Calculated properties

We ran LAK on r2SCAN geometries on an O atom (bonded to 1 In, 1 Ga and 1 Zn; 2.67 Å from the defect) at interstitial H (charge +1; as a hydroxyl; nearest metals Ga at 2.4 Å, Ga at 2.4 Å, Zn at 2.4 Å, Ga at 2.8 Å and Zn at 3.1 Å) in amorphous In-Ga-Zn oxide (In:Ga:Zn = 1:4:1) (remark: such values missed their lab check; a learned potential made the glass) and found that its ¹⁷O QCC (C_Q) is 4.72 MHz.
We ran LAK on r2SCAN geometries on an O atom (bonded to 2 In and 2 Ga at 1.91 to 2.41 Å) in amorphous In-Ga oxide (In:Ga = 1:5) (defect-free, quenched sample 4) (remark: such values missed their lab check; a learned potential made the glass; the sign means little, as η is near 1) and found that its ¹⁷O QCC (C_Q) is -1.84 MHz.
We ran HSE06 on r2SCAN geometries on an O atom (bonded to 1 In and 3 Ga; 3.94 Å from the defect) at interstitial H (charge -1; as H on metal; nearest metals Zn at 1.7 Å, Ga at 2.0 Å, In at 2.2 Å, In at 2.3 Å and Zn at 2.9 Å) in amorphous indium gallium zinc oxide with an atomic ratio of In:Ga:Zn = 2:3:1 (remark: such values missed their lab check; a learned potential made the glass; usually not the lowest form at this charge) and found that its ¹⁷O QCC (C_Q) is 2.68 MHz.
When an O atom (neighbours Ga at 1.83 Å (which has 4 O), Ga at 1.86 Å (4 O), In at 2.17 Å (5 O); 2.64 Å from the defect) at an O vacancy (charge 0; the missing O was bonded to 2 In and 2 Ga; nearest metals Ga at 1.5 Å, In at 1.8 Å, In at 2.2 Å, Ga at 2.5 Å and Ga at 3.7 Å) in a-In-Ga-O (cation ratio In:Ga = 1:2) is calculated with LAK on r2SCAN geometries (remark: such values missed their lab check; a learned potential made the glass), the ¹⁷O QCC (C_Q) is 5.12 MHz and the EFG asymmetry parameter η is 0.40.
When an O atom (bonded to 1 In and 2 Ga; 2.75 Å from the defect) at interstitial H (charge +1; as a hydroxyl; nearest metals Ga at 2.4 Å, Ga at 2.4 Å, In at 2.8 Å, In at 2.9 Å and Ga at 3.0 Å) in a-In-Ga-O (cation ratio In:Ga = 1:1) is calculated with HSE06 on r2SCAN geometries (remark: such values missed their lab check; a learned potential made the glass; includes a lasting rearrangement of the glass), the ¹⁷O QCC (C_Q) is 5.75 MHz.
When an O atom (bonded to 2 In and 1 Ga at 1.85 to 2.15 Å) in amorphous indium gallium zinc oxide with an atomic ratio of In:Ga:Zn = 3:2:1 (pristine structure from quench run 6) is calculated with LAK on r2SCAN geometries (remark: such values missed their lab check; a learned potential made the glass), the ¹⁷O QCC (C_Q) is 4.95 MHz.
When an O atom (bonded to 4 Zn; 3.15 Å from the defect) at interstitial H (charge -1; as a hydroxyl; nearest metals Zn at 2.4 Å, Zn at 2.4 Å, Zn at 2.4 Å, Zn at 2.7 Å and Ga at 2.9 Å) in a-Ga-Zn-O (cation ratio Ga:Zn = 1:2) is calculated with r²SCAN (remark: such values missed their lab check; a learned potential made the glass; it may ionize in a larger cell; metals trap two of the electrons, and in HSE06 such forms are almost never as stable as charge +1; includes a lasting rearrangement of the glass), the ¹⁷O QCC (C_Q) is -2.98 MHz and the EFG asymmetry parameter η is 0.59.
When an O atom (bonded to 3 Ga; 3.15 Å from the defect) at interstitial H (charge +1; as a hydroxyl; nearest metals Ga at 2.4 Å, Ga at 2.4 Å, Ga at 2.8 Å, Ga at 3.0 Å and Ga at 3.1 Å) in a-Ga-Zn-O (cation ratio Ga:Zn = 5:1) is calculated with LAK on r2SCAN geometries (remark: such values missed their lab check; a learned potential made the glass), the ¹⁷O QCC (C_Q) is 4.38 MHz.
We ran LAK on r2SCAN geometries on an O atom (bonded to 1 In, 1 Ga and 1 Zn at 1.82 to 2.05 Å) in amorphous In-Ga-Zn oxide (In:Ga:Zn = 1:2:1) (defect-free, quenched sample 6) (remark: such values missed their lab check; a learned potential made the glass) and found that its ¹⁷O QCC (C_Q) is 4.63 MHz.
When an O atom (bonded to 3 Ga; 3.63 Å from the defect) at interstitial H (charge -1; as a hydroxyl; nearest metals Ga at 2.4 Å, Ga at 2.5 Å, Ga at 2.6 Å, Ga at 2.6 Å and Ga at 2.9 Å) in amorphous Ga2O3 is calculated with HSE06 on r2SCAN geometries (remark: such values missed their lab check; a learned potential made the glass; metals trap two of the electrons; includes a lasting rearrangement of the glass), the ¹⁷O QCC (C_Q) is 6.11 MHz.
We ran LAK on r2SCAN geometries on an O atom (bonded to 4 Zn at 1.94 to 2.03 Å) in amorphous indium gallium zinc oxide with an atomic ratio of In:Ga:Zn = 1:3:6 (pristine structure from quench run 6) (remark: such values missed their lab check; a learned potential made the glass) and found that its ¹⁷O QCC (C_Q) is -2.96 MHz.